CsO2I (C2/c)
functional: r2SCAN meta-GGA
bulk modulus: 18 GPa

CaAu2SiS4 (I222)
functional: DFT-LDA
mean electron effective mass: 0.40 m_e

Ba2CdSe2F2 (P-4m2)
functional: WC
volume: 24.4 Å³/atom

C₁₆H₈F₂N₂S₂ (No. 14)
functional: HSE06+D3(BJ)
remark: doubtful: it includes the strain energy of another functional's geometry
formation energy: -0.10 eV/atom

Ti5Al (Cmmm), +0.8% biaxial strain in the (001) plane
functional: PET-MAD-S 1.6 (machine-learned potential)
volume: 17.0 Å³/atom

LaYNi4Ga2 (P-6m2)
functional: GGA-PBEsol
lowest optical phonon at the zone centre (negative if imaginary): 63.67 cm⁻¹

Sc₂Rh₄ZnAl (No. 166), with the lattice vectors of Sc₂Rh₄ZnSn
functional: r2SCAN meta-GGA
bulk modulus: 137 GPa

NaScW₂O₈ (No. 164), with the lattice vectors of NaAlW₂O₈
functional: r²SCAN+rVV10
onset of strong absorption (10 per μm): 4.916 eV
reflectance at 589 nm: 11.21 %
refractive index at 589 nm: 2.007
extinction coefficient at 589 nm: 0.000
refractive index at 193 nm: 2.066
extinction coefficient at 193 nm: 1.218

Fe7Sn (I4/mmm)
functional: r2SCAN meta-GGA
formation energy: 0.03 eV/atom

Co3Pt2Ni3 (R3m)
functional: PET-OMat-S (machine-learned potential)
elastic constant C44: 78.87 GPa
Poisson's ratio (Hill average): 0.298
longitudinal speed of sound in a polycrystal: 5.228 km/s
transverse speed of sound in a polycrystal: 2.804 km/s
elastic Debye temperature: 403.6 K

Li₃TaNb₂Co₃Al₃ (No. 9)
functional: GGA-PBEsol
volume: 13.3 Å³/atom

CaIn2GeO6 (R-3)
functional: AK13
remark: doubtful
hole mass (harmonic mean over directions): 3.418 m_e

Sb₂Ga₂STe₅ (No. 8)
functional: r2SCAN meta-GGA
calculated band gap: 0.00 eV

H₄SnNCl₃ (No. 146)
functional: LAK
calculated band gap: 2.91 eV

Sr₃CdO₄ (No. 221)
functional: HSE03
calculated smallest direct gap: 1.844 eV

AuBiAs (No. 198)
functional: HSE06 hybrid DFT
volume: 23.8 Å³/atom

In₂Al₄N₃As₃ (No. 156)
functional: r2SCAN meta-GGA
density: 4.705 g/cm³
mean distance to the nearest neighbour: 2.137 Å
lattice constant a: 3.667 Å
lattice constant c: 18.31 Å
mean distance from the In site to its first shell of neighbours: 2.199 Å

YCu₃Al₂ (No. 65)
functional: r2SCAN meta-GGA
volume: 15.7 Å³/atom

TaMn2S6 (C2/m), spins alternating (010) planes
functional: rev-vdW-DF2
volume: 17.7 Å³/atom

SrZrIrAl (No. 216)
functional: r2SCAN meta-GGA
density: 8.501 g/cm³
mean distance to the nearest neighbour: 2.934 Å
lattice constant a: 6.775 Å
mean distance from the Sr site to its 8 nearest neighbours: 2.934 Å

TiCr₂NbO₈ (No. 21), at p = 1.5 GPa
functional: r2SCAN meta-GGA
lattice constant a: 5.372 Å
lattice constant b: 9.463 Å
lattice constant c: 5.362 Å
density: 4.541 g/cm³
mean distance to the nearest neighbour: 1.924 Å
shortest distance from O to its first shell of neighbours: 1.895 Å

NbCu3Al8 (C222), at 12 GPa
functional: HSE06 hybrid DFT
calculated band gap: 0.00 eV

AuPbTeF (No. 129)
functional: r2SCAN meta-GGA
mean electron effective mass: 0.28 m_e

CdSnO₃ (No. 62)
functional: BLYP
remark: doubtful: it includes the strain energy of another functional's geometry
formation energy: -1.25 eV/atom

spinel Li₂MoO₄
functional: HSE06 hybrid DFT
calculated band gap: 5.62 eV

GaGeBi₂ (No. 225)
functional: HSE06 hybrid DFT
remark: without LO-TO splitting
highest zone-center phonon frequency: 101 cm-1

Sc2Sn3 (Immm)
functional: optPBE-vdW
remark: doubtful: it includes the strain energy of another functional's geometry
formation energy: -0.42 eV/atom

V2MoGe2 (P4/mbm), +2% biaxial strain in the (110) plane
functional: r2SCAN meta-GGA
lattice constant a: 6.606 Å
lattice constant c: 3.373 Å
density: 7.745 g/cm³
mean distance to the nearest neighbour: 2.521 Å
shortest distance from Mo to its first shell of neighbours: 2.540 Å
longest distance from Mo to its first shell of neighbours: 2.594 Å

PAt₃ (No. 148)
functional: rev-vdW-DF2
remark: doubtful
mean electron effective mass: 0.24 m_e

La₃Zn₂N₃P₂ (No. 139)
functional: GGA-PBEsol
density of states within about 0.2 eV of the Fermi level: 0.411 states/eV per atom

V₂Pt₂Se₅Te₃ (No. 156), with the lattice vectors of Ta₂Pt₂Se₅Te₃
functional: DFT-LDA
net magnetic moment: 0.20 μB/atom

Hf2CoCu3Al2 (P3m1), -0.8% uniaxial strain along [11-20]
functional: GAM
density of states within about 0.2 eV of the Fermi level: 0.575 states/eV per atom
energy relative to the unstrained cell: 0.603 meV/atom
uniaxial stress, positive in tension: -1.505 GPa